First-principles data

La$_{3}$Pd$_{2}$Sn$_{4}$ (010) [C2/m, monoclinic], film 9.4 angstroms in thickness
functional: GGA-PBEsol
density of states within about 0.2 eV of the Fermi level: 0.704 states/eV per atom

LuPd$_{2}$Si (100) [Pnma, orthorhombic], film 3.6 angstroms in thickness
functional: GGA-PBEsol
density of states within about 0.2 eV of the Fermi level: 0.663 states/eV per atom

Ti$_{3}$RuZn$_{2}$, (101) thin film, ~9 Å slab cut parallel to the {310} planes of the cubic parent structure
functional: GGA-PBEsol
density of states within about 0.2 eV of the Fermi level: 0.887 states/eV per atom

SrCu$_{3}$ (11$\bar{2}$0) [P6$_{3}$/mmc, hexagonal], film 10.4 angstroms in thickness
functional: HSE
remark: doubtful
density of states within about 0.2 eV of the Fermi level: 0.449 states/eV per atom

IrCu2 [P-3m1]
functional: WC
density of states within about 0.2 eV of the Fermi level: 0.678 states/eV per atom
mean Fermi velocity: 4.198 10⁵ m/s

MnZn$_{2}$N$_{3}$ (100) [Cmc2$_{1}$, orthorhombic], film 4.7 angstroms in thickness
functional: WC
remark: not the ground state
density of states within about 0.2 eV of the Fermi level: 0.258 states/eV per atom
spin polarisation near the Fermi level: 2.31 %
largest spin moment on one atom: 1.550 μB

Ti$_{2}$Ta (10$\bar{1}$1) [P6/mmm, hexagonal], film 6.8 angstroms in thickness
functional: r²SCAN
remark: doubtful: the cells may differ in a second way, such as a distortion that only some of them made, so their differences needn't come from the stated change
density of states within about 0.2 eV of the Fermi level: 1.875 states/eV per atom

Hf$_{3}$Mo$_{2}$Pd (010) [Cmmm, orthorhombic], film 6.9 angstroms in thickness
functional: r²SCAN
density of states within about 0.2 eV of the Fermi level: 1.030 states/eV per atom

bct Sn [I4/mmm]
functional: r²SCAN
density of states within about 0.2 eV of the Fermi level: 0.502 states/eV per atom
mean Fermi velocity: 15.96 10⁵ m/s

4H-elemental silver (10$\bar{1}$1), film 11.4 angstroms in thickness
functional: HSE
density of states within about 0.2 eV of the Fermi level: 0.258 states/eV per atom

Lu$_{2}$Cu$_{2}$In (101) [P4/mbm, tetragonal], film 9.8 angstroms in thickness
functional: AM05
remark: doubtful
density of states within about 0.2 eV of the Fermi level: 0.698 states/eV per atom

BaSrGe3 [Cmcm], (001) surface, 10.5 Å film
functional: r²SCAN
density of states within about 0.2 eV of the Fermi level: 0.384 states/eV per atom